Calculations on ScP3O9 in R32 with DD-r²SCANH yield an excess of the least direct gap over the band gap by DD-r2SCANH of 0.00 eV.